First-principles data

formula	case	functional	remark	result
the reaction cyclo[C(CCH3)CHCH(O)CHCH]* + O* → cyclo[C(CCH2)CHCH(O)CHCH]* + OH* on Ru(10-11)	-	harmonic transition-state theory on optB88-vdW//rev-vdW-DF2	the same calculation in rev-vdW-DF2 missed its lab check on barriers	log10 of the forward rate constant in s⁻¹ (200 °C, per site at unit coverages) -1.4; log10 of the forward rate constant in s⁻¹ (300 °C, per site at unit coverages) 1.0; log10 of the forward rate constant in s⁻¹ (400 °C, per site at unit coverages) 2.7; log10 of the backward rate constant in s⁻¹ (300 °C, per site at unit coverages) 3.9
step in which adsorbed Mo(CH$_2$CHCH$_2$)$_2$ and adsorbed O react to give adsorbed Mo(CH$_2$CHCH$_2$) and adsorbed CH$_2$CH(CH$_2$)O on Mo(110)	-	harmonic transition-state theory on r²SCAN+rVV10//rev-vdW-DF2	the same calculation in rev-vdW-DF2 missed its lab check on barriers; only an estimate, as no saddle converged	log10 of the forward rate constant in s⁻¹ (200 °C, per site at unit coverages) -18.7; log10 of the forward rate constant in s⁻¹ (300 °C, per site at unit coverages) -13.2; log10 of the forward rate constant in s⁻¹ (400 °C, per site at unit coverages) -9.3; log10 of the backward rate constant in s⁻¹ (300 °C, per site at unit coverages) 8.1
the reaction ring-C6* → chain-C6* on Rh(211)	chain-C6: a chain of bare carbon atoms, ring-C6: a ring of bare carbon atoms	harmonic transition-state theory on r²SCAN+rVV10//rev-vdW-DF2	the same calculation in rev-vdW-DF2 missed its lab check on barriers; the slab's lower magnetic state isn't used	log10 of the forward rate constant in s⁻¹ (200 °C) 6.4; log10 of the forward rate constant in s⁻¹ (300 °C) 7.6; log10 of the forward rate constant in s⁻¹ (400 °C) 8.5; log10 of the backward rate constant in s⁻¹ (300 °C) -7.9
step in which adsorbed CH$_2$C and adsorbed O react to give adsorbed CHC and adsorbed OH on Ir(111)	-	harmonic transition-state theory on optB88-vdW//rev-vdW-DF2	the same calculation in rev-vdW-DF2 missed its lab check on barriers	log10 of the forward rate constant in s⁻¹ (200 °C, per site at unit coverages) -2.7; log10 of the forward rate constant in s⁻¹ (300 °C, per site at unit coverages) 0.1; log10 of the forward rate constant in s⁻¹ (400 °C, per site at unit coverages) 2.0; log10 of the backward rate constant in s⁻¹ (300 °C, per site at unit coverages) 7.7